First-principles data

HSE06 predicts that monoclinic GdAs₂₃Te₁₂Se₂₄ [Cm] has a calculated energy band gap of 1.06 eV. HSE06 with spin-orbit coupling predicts that CsTh2As2P [P63mc] has a calculated energy band gap of 1.17 eV. r2SCAN predicts that Nb3MoBS4 [I4/mcm] has a mass density of 3.25 g cm⁻³, an energy relative to competing phases of 168 meV/atom, a cohesive energy of 5.74 eV/atom and a DOS(EF) of 0.34 per eV per atom. r2SCAN predicts that CsRbZn8Sb2Te6O32 [P-1] has a mass density of 5.71 g cm⁻³, an energy relative to competing phases of 54 meV/atom and a cohesive energy of 3.84 eV/atom.